Within PBE0-D3(BJ)//ωB97X-D3(BJ), the gas-phase protolysis CoCp2 + N2H4 → Co(NH2NH)Cp + CpH (remark: the same calculation in ωB97M-V missed its lab check on activation energies) is found to have a Δ‡H at 298 K (doublet PES, referenced to separated reactants) of 104.6 kJ/mol.

the gas-phase reaction AsMe3 + H2O → AsMe2(OH) + CH4 was studied in r2SCAN-D4//PBE0-D3(BJ) (remark: not checked against measurements; the barrier from the reactants' complex may be much higher), where its enthalpy of activation at 298 K (one step, relative to separated reactants) equals 228.5 kJ/mol.

the gas-phase reaction GeMe3Et → GeHMe3 + C2H4 was studied in PBE0-D3(BJ) (remark: not checked against measurements), where its ΔH^‡(298 K), single step equals 385.4 kJ/mol and its entropy change from reactants to transition state at 298 K and 1 bar, one step equals -7 J/(mol K).

the gas-phase reaction MoCpH(CO)3 + H2 → MoH2(CO)3 + CpH was studied in PBE0-D3(BJ) (remark: not checked against measurements; the saddle lies below the separated products; oxidative addition wasn't searched), where its enthalpy of activation at 298 K (one step, relative to separated reactants) equals 239.4 kJ/mol and its entropy of the transition state relative to the separated reactants at 298 K and 1 bar, single step equals -113 J/(mol K).

Within ωB97M-V//PBE0-D3(BJ), the gas-phase reaction As(OMe)3 + NH3 → As(NH2)(OMe)2 + MeOH (remark: not checked against measurements; the barrier from the reactants' complex may be much higher) is found to have an enthalpy of activation at 298 K (one step, relative to separated reactants) of 129.0 kJ/mol, a ΔG‡ (298 K, 1 bar), one step, relative to separated reactants of 179 kJ/mol, a ΔG‡ (500 K, 1 bar), one step, relative to separated reactants of 212 kJ/mol and a ΔG‡ (700 K, 1 bar), one step, relative to separated reactants of 243 kJ/mol.

the gas-phase reaction InF3 + HCOOH → In(HCOO)F2 + HF was studied in PW6B95-D3(BJ)//ωB97X-D3(BJ) (remark: the same calculation in ωB97M-V missed its lab check on activation energies; the saddle lies below the separated products), where its activation enthalpy ΔH‡ at 298 K for the singlet pathway from isolated reactants equals -88.4 kJ/mol.

Within PBE0-D3(BJ)//ωB97M-V, the gas-phase reaction Se(NMe2)2 + H2O → Se(NMe2)(OH) + HNMe2 (remark: not checked against measurements; the barrier from the reactants' complex may be much higher) is found to have an enthalpy of activation at 298 K (one step, relative to separated reactants) of 133.1 kJ/mol.

the gas-phase reaction TiMe4 + HF → TiMe3F + CH4 was studied in ωB97M-V//PBE0-D3(BJ) (remark: not checked against measurements; the reactants first form a complex; the barrier from the reactants' complex may be much higher), where its enthalpy of activation at 298 K (one step, relative to separated reactants) equals -8.6 kJ/mol, its ΔG‡ (298 K, 1 bar), one step, relative to separated reactants equals 33 kJ/mol, its ΔG‡ (500 K, 1 bar), one step, relative to separated reactants equals 60 kJ/mol and its ΔG‡ (700 K, 1 bar), one step, relative to separated reactants equals 88 kJ/mol.

Within r2SCAN-D4//PBE0-D3(BJ), the gas-phase reaction SeH(OtBu) → SeH(OH) + Me2C=CH2 (remark: not checked against measurements) is found to have a ΔH^‡(298 K), single step of 186.0 kJ/mol.

Within PBE0-D3(BJ), the gas-phase reaction PH2(OH) → PH + H2O (remark: not checked against measurements; the products need a change of spin) is found to have a ΔH^‡(298 K), single step of 265.0 kJ/mol and an entropy change from reactants to transition state at 298 K and 1 bar, one step of 5 J/(mol K).

Within r2SCAN-D4//PBE0-D3(BJ), the gas-phase reaction SiH(CH3)3 → Si(CH3)2 + CH4 (remark: the same calculation in ωB97M-V missed its lab check on main-group barriers) is found to have a ΔH‡_298 (single step) of 299.0 kJ/mol.

the gas-phase reaction Al(CH3CH(CH2)CH3)2(N(CH3)2) → Al(CH3CH(CH2)CH2)(CH3CH(CH2)CH3) + HN(CH3)2 was studied in CCSD(T)//PBE0-D3(BJ) (remark: the same calculation in ωB97M-V missed its lab check on main-group barriers; the saddle lies below the separated products), where its ΔH‡_298 (single step) equals 169.0 kJ/mol.